{"formula": "SrAg₂In₃", "sg": "C2/m", "xc": "r²SCAN", "enthalpy of formation [eV per atom]": -0.32}
{"formula": "Sc₄AsSe₃", "sg": "Pm3̄m", "xc": "r²SCAN", "bulk modulus B0 [GPa]": 90}
{"formula": "Ge₅Te₆", "sg": "R3̄m", "xc": "HSE", "magnetic moment [Bohr magnetons per atom]": 0.00}
{"formula": "ThSe", "sg": "P4/nmm", "xc": "r²SCAN", "magnetic moment [Bohr magnetons per atom]": 0.00}
{"formula": "Ta₃NbV₄O₂₀", "sg": "Pm", "xc": "DD-r²SCANH with spin-orbit coupling", "theoretical band gap [eV]": 4.26}
{"formula": "NaCaSiO₃(OH)", "sg": "P2₁", "xc": "r²SCANh", "total (electronic + ionic) dielectric constant": 8.5}
{"formula": "Ga₄GeSb₂Se", "sg": "I4̄2m", "case": "temperature: 300, carriers: holes, doping: 19", "xc": "AMSET, without screening, in r²SCAN with spin-orbit coupling", "AMSET-calculated hole mobility μh at 300 K [cm² V⁻¹ s⁻¹]": 360, "Seebeck coefficient calculated with AMSET at 300 K and a hole concentration of 10¹⁹ cm⁻³ [μV K⁻¹]": 229, "maximum p-type power factor at 300 K from AMSET [μW/(cm K²)]": 19.4}
{"formula": "La(CN₂)Cl", "sg": "P2₁/m", "xc": "r²SCAN", "LTC in the direction of easiest heat flow at 300 K from the phonon Boltzmann equation at the r2SCAN level [W m-1 K-1]": 4.23}